{"formula": "SiNbCN", "sg": "P4/mmm, tetragonal", "xc": "MACE-MPA-0 (machine-learned potential)", "lowest q = 0 optical phonon frequency ν_opt (minus sign if imaginary) [cm-1]": -430.1}
{"formula": "In2AlGaO6", "sg": "Imm2, orthorhombic", "xc": "GGA-PBEsol", "CBM effective mass [mₑ]": 0.31}
{"formula": "ZrTe2", "sg": "Pa-3, cubic", "xc": "PBE+D3(BJ)", "mean atomic volume [Å^3/atom]": 29.4}
{"formula": "CaSrZr2O6", "sg": "P4/mmm, tetragonal", "xc": "rigid-ion Morse (force field)", "polycrystalline shear modulus in the Voigt-Reuss-Hill approximation [GPa]": 98.66, "polycrystalline Young's modulus (Hill) [GPa]": 251.0, "E − E(Amm2) [meV atom⁻¹]": 3.17}